atomic Al adsorbed on Al-terminated θ-CuAl2(001) precovered with 10.9 Al per nm², 1.46 nm² cell by RPBE//rev-vdW-DF2 (remark: the same calculation in rev-vdW-DF2 missed its lab check on clean surfaces; an adsorbed state may be short-lived) -> formation energy relative to the Al bulk phase -0.04 eV, ΔE_ads relative to the clean surface (positive = weaker adsorption) -0.08 eV
the gas-phase reaction Si(iPr)(NMe2)3 → Si(NMe2)3 + iPr by CCSD(T)//PBE0-D3(BJ) -> bond dissociation energy at 298 K (as an enthalpy) 357.5 kJ/mol
lanthanum-doped wurtzite Al0.83Sc0.17N (8.33% of cation sites), stress-free, one quasi-random Al36Sc8La4N48 cell by DFT-LDA (remark: the same calculation in HSE06 missed its lab check) -> calculated band gap E_g (counting any defect levels) 2.46 eV
amorphous In2O3, In atom (bonded to 6 O; 3.70 Å from the defect) at an O vacancy holding one H (charge +1; as H on metal; the missing O was bonded to 4 In; nearest metals In at 1.8 Å, In at 2.6 Å, In at 2.6 Å, In at 3.6 Å and In at 3.6 Å) by r2SCAN meta-GGA (remark: not checked against measurements; a learned potential made the glass; includes a lasting rearrangement of the glass; without the cell's charged background, about 0.2 eV higher per unit of positive charge; with the core hole its sign may differ) -> initial-state contribution to the In 1s binding energy shift from the average over In atoms in the defect-free film -0.07 eV, initial-state chemical shift of the In 1s XPS binding energy from the same atom's defect-free value 0.30 eV
tantalum nitride (Ta2N) (space group P-31m), Cl hopping between interstitial positions, at rest Cl takes a site of N and pushes that atom out by RPBE on rescaled r²SCAN geometries (remark: not checked against measurements; the lowest interstitial has a host atom off its site, which may take a high barrier to reach; the small cell strains the saddle, raising its energy; reaching this path from the most stable site may cost more) -> migration barrier for 3D diffusion without ZPE correction 1.79 eV, activation energy for three-dimensional migration including r2SCAN zero-point energy 1.78 eV
the aqueous cleavage of the Ge-Si bond of Ge(SiH3)(OH)2-SiH3 (a cluster model of SiGe) by F⁻ with NH4⁺, 3 further explicit waters, etchant at 1 mol/L, its parts already together, associative path by r²SCAN-D4/SMD//B3LYP-D4 (remark: this method missed its lab check) -> Gibbs free energy of the reactant complex relative to the separated reactants at 25 °C 9.3 kJ/mol, ΔG_TS1 relative to the sum of the isolated reactants (Ge–F bond making, T = 25 °C) 30.3 kJ/mol, free energy of intermediate 1 (adduct) at 25 °C with respect to the separated reactants 24.3 kJ/mol, Gibbs energy at 25 °C of the second transition state, where the germanium–silicon bond breaks, referenced to infinitely separated reactants 125.1 kJ/mol, Gibbs free energy change at 25 °C from the separated reactants to the second intermediate, with the bond broken and a new group bonded to the central atom 116.5 kJ/mol, G_rel of the 3rd TS (2 H transfers, T = 25 °C, separated reactants as reference) 119.3 kJ/mol
the reaction Al(CH3)(Cp)* → Al(CH3)* + (Cp)* on Al/Co-terminated CoAl(110) by harmonic transition-state theory on rev-vdW-DF2 (remark: this method missed its lab check on barriers) -> log10 of the forward rate constant in s⁻¹ at 200 °C 7.6, log10 of the forward rate constant in s⁻¹ at 300 °C 8.6, log10 of the forward rate constant in s⁻¹ at 400 °C 9.3, base-10 logarithm of the per-site reverse rate constant in s⁻¹ at 300 °C and unit coverages 8.6
one Ag atom on free-standing graphene with a 21.8° tilt boundary of pentagons and heptagons by RPBE on r²SCAN+rVV10 geometries (remark: not checked against measurements) -> cross-layer diffusion barrier starting at the landing site 7.48 eV
gaseous IrF5 in the saturated vapor over solid Ir4F20, molecular crystal, space group P21/c, 2 formula units per primitive cell, hypothetical packing copied from the Rh analogue by r²SCAN-D4//rev-vdW-DF2 (remark: the same calculation in rev-vdW-DF2 missed its lab check on differences between like compounds; melting and decomposition are ignored; the crystal's vibrations may need more k-points) -> vapor mole fraction y_i at P_sat = 1 Torr 3.9e-10
graphite(0001), one impact of a neutral 42 eV Ar atom, incident along the normal, aimed at a point 0.1 Å from the middle of the widest gap between the top atoms, on a line that passes 1.32 Å from C at the top and 1.36 Å from C at the top, slab at 0 K, at the moment of the greatest force on the projectile by r2SCAN meta-GGA (remark: not checked against measurements; one trajectory, not a mean) -> potential energy relative to the slab at rest and the projectile at infinity 21.24 eV
uncovered (110) face of molybdenum, band of the C-C stretch of CH3 bonded to C (mixed with the rock of CH3 bonded to C; skeletal bend at S bonded to C and three Mo; one mode per cell) at the reacting site after the step EtSH → SEt* + H* (EtSH dissociates at a bond to H), 1.1 nm² cell by rev-vdW-DF2 (remark: not checked against measurements; the product may have lower forms) -> infrared intensity per cell for polarization perpendicular to the surface 0.8 km/mol
amorphous In-Ga-Zn-O (In:Ga:Zn = 1:1:4), O atom (bonded to 1 In and 3 Zn; 3.93 Å from the defect) at interstitial H (charge -1; as H on metal; nearest metals Zn at 1.6 Å, Zn at 2.0 Å, Zn at 2.5 Å, Zn at 2.7 Å and Zn at 3.1 Å) by r2SCAN meta-GGA (remark: such values missed their lab check; a learned potential made the glass; usually not the lowest form at this charge) -> ¹⁷O NMR quadrupolar coupling parameter C_Q 2.17 MHz, asymmetry parameter η of the electric field gradient tensor 0.88